## GaAlN2 in R3m, +2.4% biaxial strain in the (0001) plane
CHGNet 0.3.0 (machine-learned potential) results
average volume per atom: 11.5 A^3/atom

## YAgSe2 in P-3m1
EV93 results
average electron effective mass: 0.63 m0

## cubic ordered Al0.25In0.75S in No. 221
HSE06 results
remark: without LO-TO splitting
highest Γ-point phonon frequency: 239 cm^-1

## Y3Zn2Si in P4/mmm
SevenNet-0 (machine-learned potential) results
remark: without LO-TO splitting
highest Γ-point phonon frequency: 203 cm^-1

## tetragonal Zr2Sc in No. 139
HSE06 results
calculated band-gap energy: 0.00 eV

## tetragonal SnAl2Se in No. 122, +1% isotropic strain within the (110) plane
TM results
remark: doubtful: the k-points may have missed a band edge, or a crossing of bands
calculated band-gap energy: 1.09 eV

## monoclinic BeMg2Te3 in No. 9
r²SCAN results
remark: without LO-TO splitting
highest Γ-point phonon frequency: 421 cm^-1

## orthorhombic RhPtMo2 in No. 65
MS-PBEl results
electronic DOS in a window of about ±0.2 eV centered on the Fermi energy: 0.653 states/eV per atom
avg. Fermi velocity v_F: 4.988 10⁵ m/s

## Zn2HfO4 in Imma
PBEsol results
isotropic aggregate V_S: 2.772 km s⁻¹
Debye temperature Θ_D from the average sound velocity: 408.5 K

## hexagonal MoTa3N4 in No. 187
PET-OMAD-S (machine-learned potential) results
B_0: 326 GPa

## monoclinic HfRb2Cl2I4 in No. 12, ε_[100] = -0.5%, uniaxial
HSE06 results
calculated direct band gap: 3.432 eV

## orthorhombic ordered Cd0.25Zn0.75Se0.75Te0.25 in No. 25, +2.4% strain along the [010] axis, no transverse cell relaxation
r2SCAN-L results
strain energy: 3.928 meV atom⁻¹
σ_uniaxial (tensile > 0): 2.133 GPa

## trigonal Cs3H2F in No. 164
r2SCAN+D3(BJ)+SOC results
average volume per atom: 29.6 A^3/atom

## rhombohedral strontium carbonate in No. 160, ε_[1-100] = -1%, uniaxial
r²SCAN results
softest optical mode frequency at q = 0 (negative if unstable): 140.9 cm^-1
mean high-frequency relative permittivity: 2.717
long-wavelength refractive index n_∞ averaged over polarisation directions: 1.648
observed: unstrained SrCO3 (Pnma): refractive index 1.61 (at 589 nm)

## LaCuGa6 in P4/mmm, on the lattice of LaAgGa6
PBEsol results
bulk resistivity at room temperature: 19.9 μΩ-cm

## GaB5P6 in P31m
PBEsol results
Vickers hardness H_V from an empirical formula: 19.49 GPa
polycrystalline P-wave velocity: 9.785 km s⁻¹
isotropic aggregate V_S: 6.194 km s⁻¹
Debye temperature Θ_D from the average sound velocity: 868.7 K